Simulation summary

Crystal; Space group; Method; Elastic shear modulus [GPa]; Young's modulus E [GPa]
trigonal Au₂Pt; P-3m1, #164; r2SCAN; 36; 103
orthorhombic Ta₂Ba₂O₇; Cmcm, #63; r2SCAN; 67; 167
orthorhombic LiSiB; Pnma, #62; r2SCAN; 84; 197
orthorhombic Ga₅As₃S₃; Pna2₁, #33; r2SCAN+rVV10; 34; 83
rhombohedral Ti₁₃Sc₃C₈; R-3m, #166; r2SCAN; 77; 194
ZnIn2(P2S6)2; P2; r2SCAN+rVV10; 18; 44
hexagonal ReW₅C₆; P-62m, #189; r2SCAN; 313; 749
rhombohedral Zn₄Li₁₃N₇; R-3m, #166; r2SCAN; 53; 129
orthorhombic Pt₂₄Mn₇Th; Amm2, #38; r2SCAN; 70; 188
Mg3B2N4; Ccce; r2SCAN; 25; 69
hexagonal SnGa₂Ni₃; P-6m2, #187; r2SCAN; 67; 174
orthorhombic K₂GeP₂; Ibam, #72; r2SCAN+rVV10; 13; 33
monoclinic Ga₆IrLi₂As₇; C2, #5; r2SCAN+rVV10; 26; 69
orthorhombic Ga₂Pt₅Sc; Pbam, #55; r2SCAN; 61; 164
Zr8GeSi7; C2; r2SCAN; 96; 236
tetragonal Co₂MnTiSb₂; I-42d, #122; r2SCAN; 69; 175
Sr2ZrSnSi2O10; P-1; r2SCAN; 57; 147
Y3Zr2PbSn2; Cmcm; r2SCAN; 52; 128
triclinic Mn₈Ca₇SbTe₈O₄₈; P1, #1; r2SCAN+U; 60; 153
rhombohedral AlGaTe₂; R3m, #160; r2SCAN+rVV10; 16; 41
monoclinic AgGe₃Te₄; Pm, #6; r2SCAN+rVV10; 18; 47
rhombohedral Au₄Ti₄C₃; R-3m, #166; r2SCAN; 79; 207
tetragonal WEr₄N₄; I4/m, #87; r2SCAN; 113; 279
Pd2PtAs6; P21/c; r2SCAN+rVV10; 80; 201
Na3V(SO4)3; R-3; r2SCAN; 22; 55
NaNbN2; R3; r2SCAN; 26; 66
monoclinic TiHfO₄; P2/c, #13; r2SCAN; 68; 179
rhombohedral Pt₃Ba₂O₈; R-3m, #166; r2SCAN; 33; 90
tetragonal SnHgLi₂Te₄; I-4, #82; r2SCAN; 11; 28
tetragonal HfBa₂O₄; I4/mmm, #139; r2SCAN+rVV10; 63; 162
orthorhombic MgRb₂O₂; Ibam, #72; r2SCAN+rVV10; 14; 39
monoclinic SnHgCuCsS₄; C2, #5; r2SCAN+rVV10; 9; 24